Computed values

[HSE06 hybrid DFT] MgTiIrPt (I-4m2), (100) surface, 6.2 Å film: work function φ = 4.42 eV
[DFT-LDA] PdCuZnAl (P4mm), (110) surface, 12.9 Å film (remark: doubtful): DOS near EF (about ±0.2 eV) = 0.306 states/eV per atom
[r2SCAN+D3(BJ)-ATM] InZnLa (#157), Ga_Zn center (next to 3 In and 6 La), on 1 of 9 sublattice sites: DOS near EF (about ±0.4 eV) = 0.610 states/eV per atom
[HSE06 hybrid DFT] (110) ZnRu2Y3 surface (#123), 4.8 Å thick film: work function φ = 3.13 eV
[DFT (PBEsol)] NbTiY2Si2 (#115), V_Si^0 center, 24-atom host supercell: DOS near EF (about ±0.4 eV) = 0.929 states/eV per atom, degree of spin polarisation around EF = 4.09 %, cell spin magnetic moment = 2.388 μ_B, max. atomic spin moment ms = 0.150 μ_B
[optPBE-vdW] BiAu2Pd2, (100)-oriented film, ~14 Å thick, indexed on the ordered crystal's axes: DOS near EF (about ±0.2 eV) = 0.504 states/eV per atom
[DFT (PBEsol)] Ga3AlN4 (Cm), (010) surface, 7.9 Å film: electron affinity (EA) = 3.87 eV
[HSE12] CuPdBr6 (#12): theoretical energy gap = 1.63 eV
[r2SCAN+SOC] (100) MoV6 surface (#12), 17.8 Å thick film: work function φ = 4.00 eV
[r2SCAN+rVV10] FeRb2Se2O6 (#166), In_Fe center, on 1 of 4 sublattice sites: cell spin magnetic moment = 11 μ_B, max. atomic spin moment ms = 3.379 μ_B
[DFT (PBEsol)] Ir3Cr (#221), Ni_Ir center, 4.17% Ni substitution: DOS near EF (about ±0.4 eV) = 0.786 states/eV per atom, degree of spin polarisation around EF = 36.92 %, cell spin magnetic moment = 9.842 μ_B, max. atomic spin moment ms = 1.655 μ_B
[DFT (PBEsol)] In8Co (#157), V_In^0 center (next to 9 In), 27-atom host supercell: DOS near EF (about ±0.4 eV) = 0.578 states/eV per atom
[SOGGA] Nb5SiAs2 (#15), As_Si^0 center, pure-element reservoirs, 32-atom supercell (remark: doubtful: it includes the strain energy of another functional's geometry): formation enthalpy = 0.83 eV
[DFT (PBEsol)] Y2AuCuSi2 (P-6m2), Zn substituting for Cu, 1 in 4: DOS near EF (about ±0.4 eV) = 0.493 states/eV per atom
[r2SCAN meta-GGA] Ca4PdN2 (Cmcm), Sr substituting for Ca (4-fold site), 1 in 16: substitution energy E_sub = 0.21 eV
[N12] HfZrNb2Sn2 (I4mm), neutral Nb-on-Sn antisite (next to 1 Hf, 4 Nb and 4 Zr), 30-atom cell, from the pure elements (remark: doubtful: it includes the strain energy of another functional's geometry): formation enthalpy = 3.24 eV
[rMS-RPBEl] YCu4As2 (P42/mnm), (100) surface, 3.7 Å film: DOS near EF (about ±0.2 eV) = 0.443 states/eV per atom
[optB88-vdW] In4CuMg (#140), Cd_Mg center, on 1 of 4 sublattice sites (remark: doubtful: it includes the strain energy of another functional's geometry): substitution energy E_sub = 0.31 eV
[r2SCAN meta-GGA] RhIr4La2Ge3 (#21), Pt_Ir center (site 1 of 3), on 1 of 12 sublattice sites: substitution energy E_sub = -0.16 eV
[DFT (PBEsol)] (100) TiSiO4 surface (#113), 6.6 Å thick film: surface energy γ = 0.88 J/m²
[DFT (PBEsol)] AlMnF5 (#63), Fe_Mn center, on 1 of 6 sublattice sites: substitution energy E_sub = 1.34 eV
[r2SCAN+SOC] (110) Mg2Sr3 surface (#123), 11.8 Å thick film: work function φ = 2.78 eV
[r2SCAN meta-GGA] Ag2Ni4MgLi11 (#8): volume = 14.0 Å^3/atom
[r2SCAN+D3(BJ)] Zr2Hf3S4Se6 (#8), two-dimensional crystal, 2L (remark: doubtful): electron affinity (EA) = 5.16 eV
[HSE06 hybrid DFT] (010) Zn2Cd3S3Te2 surface (#8), 4.2 Å thick film: theoretical minimum vertical band gap = 3.159 eV
[DFT (PBEsol)] YRu2Ga2B (P4/mmm), neutral Ga vacancy, 24-atom cell, from the pure elements: formation enthalpy = 2.59 eV
[MS0] AlInMgO4 (#8), V_Al^0 center (4-fold site), 28-atom host supercell: cell spin magnetic moment = 3.001 μ_B, max. atomic spin moment ms = 0.611 μ_B
[HISS] (010) AlGaInP3 surface (#9), 17.8 Å thick film: electron affinity (EA) = 3.87 eV
[HSE06 hybrid DFT] (110) orthorhombic SnTi3 surface, 15.0 Å thick film: DOS near EF (about ±0.2 eV) = 0.659 states/eV per atom
[DFT (PBEsol)] Nb13Ti3 (#38), Hf_Ti center (next to 12 Nb and 2 Ti), on 1 of 6 sublattice sites: DOS near EF (about ±0.4 eV) = 1.468 states/eV per atom
[r2SCAN+rVV10] Mo2STe3 (#31): theoretical energy gap = 0.72 eV
[AM05] VRh2, (100) film, about 10 Å thick, with Cu for the outermost Rh: theoretical energy gap = 0.00 eV